crystal  symmetry  functional  density of states within about 0.4 eV of the Fermi level [states/eV per atom]
HfWTi2O8  P-4m2  TM  0.231